With r²SCAN, we obtain for GaHfS (P4/nmm) a density of states N(E) averaged over approximately E$_F$ ± 0.4 eV of 0.329 states/eV per atom.
Calculations on As substituting for Sn in Ti2NbSn (Fm-3m) (1 in 8) with r²SCAN yield a density of states N(E) averaged over approximately E$_F$ ± 0.4 eV of 0.688 states/eV per atom.
With r²SCAN, we obtain for a neutral vacant C site ($\mathrm{Va_{C}}$) (next to 6 Zr) in C$_2$Hf$_3$N$_4$Zr$_3$ (P3m1) (36-atom cell) a density of states N(E) averaged over approximately E$_F$ ± 0.4 eV of 0.262 states/eV per atom.
With r²SCAN, we obtain for Ga$_2$NTa$_4$ (Pbam) a density of states N(E) averaged over approximately E$_F$ ± 0.4 eV of 0.358 states/eV per atom.
With revTPSS, we obtain for a neutral vacant O site ($\mathrm{Va_{O}}$) (next to 2 Ru and 1 W) in O$_5$RuW (Pmma) (28-atom cell) a density of states N(E) averaged over approximately E$_F$ ± 0.4 eV of 0.227 states/eV per atom.
With GGA-PBEsol, we obtain for Fe$_2$GeO$_5$ (Cmcm) a density of states N(E) averaged over approximately E$_F$ ± 0.4 eV of 0.550 states/eV per atom, a near-E$_F$ spin polarization of -34.74 %, an isotropic shear modulus μ (Hill approximation) of 64.72 GPa, an E$_{VRH}$ of 166.9 GPa, a largest local magnetic moment (spin contribution) of 3.162 μB and a ν (Hill average) of 0.289.
With r²SCAN, we obtain for substitutional Ga on the Al site ($\mathrm{Ga_{Al}}$) in AlCa$_2$Cu$_4$Zn$_3$ (P$\bar{4}$m2) (1 in 4) a density of states N(E) averaged over approximately E$_F$ ± 0.4 eV of 0.430 states/eV per atom.
With GGA-PBEsol, we obtain for neutral antisite Sn on the Zr sublattice ($\mathrm{Sn_{Zr}}$) (14-fold site) in OSn$_2$Zr$_6$ (P4/mnc) (36-atom cell) a density of states N(E) averaged over approximately E$_F$ ± 0.4 eV of 0.742 states/eV per atom.
Calculations on GeLa$_2$Si (P2$_1$/m) with r²SCAN yield a density of states N(E) averaged over approximately E$_F$ ± 0.4 eV of 0.751 states/eV per atom and a mixing enthalpy with respect to Cmcm LaGe and Cmcm LaSi of 7.723 meV/atom.
With HSE06, we obtain for CNTi$_6$ (P$\bar{3}$1c) a density of states N(E) averaged over approximately E$_F$ ± 0.4 eV of 0.548 states/eV per atom.
With r2SCAN+SOC, we obtain for Bi substituting for Ge in La3Al4Ge2 (C2/m) (1 in 6) a density of states N(E) averaged over approximately E$_F$ ± 0.4 eV of 0.337 states/eV per atom.
With HSE06, we obtain for a neutral vacant Zn site ($\mathrm{Va_{Zn}}$) in RhSbZn (F$\bar{4}$3m) (24-atom cell) a density of states N(E) averaged over approximately E$_F$ ± 0.4 eV of 0.438 states/eV per atom.
Calculations on Sn substituting for Mg in Mg2PdNi (P4/mmm) (1 in 16) with GGA-PBEsol yield a density of states N(E) averaged over approximately E$_F$ ± 0.4 eV of 0.385 states/eV per atom.
Calculations on Ag$_2$As$_4$LiNaRa$_2$ (C222) with SCAN+rVV10 yield a density of states N(E) averaged over approximately E$_F$ ± 0.4 eV of 0.178 states/eV per atom.
Calculations on InS$_2$SeY$_4$ (I$\bar{4}$m2) with r2SCAN+D3(BJ) yield a density of states N(E) averaged over approximately E$_F$ ± 0.4 eV of 0.269 states/eV per atom and a mixing enthalpy with respect to I4/mmm Y$_4$InSe$_3$ and I4/mmm Y$_4$InS$_3$ of 3.131 meV/atom.
Calculations on a neutral vacant Si site ($\mathrm{Va_{Si}}$) (9-fold site) in Co$_6$Si$_4$Zr (P$\bar{6}$m2) (33-atom cell) with r2SCAN+rVV10 yield a density of states N(E) averaged over approximately E$_F$ ± 0.4 eV of 0.722 states/eV per atom.
Calculations on Ag$_3$CdCu$_2$Mg$_2$ (C222) with HSE06 yield a density of states N(E) averaged over approximately E$_F$ ± 0.4 eV of 0.250 states/eV per atom and a mixing enthalpy with respect to I4/mmm MgAg$_2$Cu and I4/mmm MgCd$_2$Cu of -17.16 meV/atom.
With TPSS, we obtain for a neutral vacant vanadium site ($\mathrm{Va_{V}}$) in UV$_2$ (Fd$\bar{3}$m) (24-atom cell) (remark: doubtful: the average over energy may be far from the value at the Fermi level itself, and can even change the other way) a density of states N(E) averaged over approximately E$_F$ ± 0.4 eV of 1.841 states/eV per atom.
With vdW-DF-cx, we obtain for substitutional Ta on the Y site ($\mathrm{Ta_{Y}}$) in Ir$_2$Mg$_3$Y$_3$Zn (P31m) (1 in 9) a density of states N(E) averaged over approximately E$_F$ ± 0.4 eV of 0.661 states/eV per atom.
Calculations on substitutional Mg on the Mn site ($\mathrm{Mg_{Mn}}$) in Ga$_2$MnZn (P4/mmm) (1 in 8) with HSEsol yield a density of states N(E) averaged over approximately E$_F$ ± 0.4 eV of 0.218 states/eV per atom, a near-E$_F$ spin polarization of 6.14 %, a net spin magnetisation per cell of 4.142 μB and a largest local magnetic moment (spin contribution) of 4.073 μB.
With GGA-PBEsol, we obtain for substitutional Ir on the Co site ($\mathrm{Ir_{Co}}$) (next to 5 Si and 3 V) in Co$_2$Si$_3$V (R3m) (1 in 8) a density of states N(E) averaged over approximately E$_F$ ± 0.4 eV of 0.517 states/eV per atom.
Calculations on neutral antisite Sn on the Al sublattice ($\mathrm{Sn_{Al}}$) (site 2 of 2) in Al$_3$Hf$_{12}$Sn (P4/mmm) (32-atom cell) with r²SCAN yield a density of states N(E) averaged over approximately E$_F$ ± 0.4 eV of 0.812 states/eV per atom.
Calculations on Ga substituting for Ge in BaSrPtGe (R3m) (1 in 7) with GGA-PBEsol yield a density of states N(E) averaged over approximately E$_F$ ± 0.4 eV of 0.779 states/eV per atom.
With r2SCAN+SOC, we obtain for substitutional Al on the Mg site ($\mathrm{Al_{Mg}}$) in LaMgNi$_2$P$_2$ (P$\bar{3}$m1) (1 in 4) a density of states N(E) averaged over approximately E$_F$ ± 0.4 eV of 0.393 states/eV per atom.